At the DFT (LDA) level, TaNb3S8 (space group Immm, #71) (remark: doubtful: it includes the strain energy of another functional's geometry) shows an enthalpy of mixing ΔH_mix from the P42/mnm end members NbS2 and TaS2 of -2.268 meV atom⁻¹.